Simulation summary

| crystal | system | functional | remark | lower limit of log10 of the uptake-rate ratio Cu(111)/ZrO₂ at 150 °C | log10(uptake rate on Cu(111) / uptake rate on ZrO₂) at 150 °C, upper limit |
|---|---|---|---|---|---|
| bare Cu(111) versus hydroxylated monoclinic ZrO₂(1̄11), with 4.5 bridging OH per nm² | initial uptake of HfCl4 after the inhibitor (dimethylamino)trimethylsilane (100 Pa; a layer with a one-molecule gap in each cell wherever it stays), p_precursor = 10 Pa | transition-state theory on r²SCAN+rVV10 (no better than guessing on published processes) | this method missed its lab check on sticking probabilities; first steps on ideal surfaces, not a film's selectivity; the limits are for a further step that takes 1 s or no time; this approach missed its lab check on selectivity | -3.0 | 0.0 |